Calculations on SnPbHgO2Cl2 (Cm) with DFT (PBEsol) (remark: doubtful: the cell and its end members may not have kept one structure) yield a mixing energy relative to Pb<sub>2</sub>HgO<sub>2</sub>Cl<sub>2</sub> and Sn<sub>2</sub>HgO<sub>2</sub>Cl<sub>2</sub> in the C2/m structure of -4.111 meV/atom.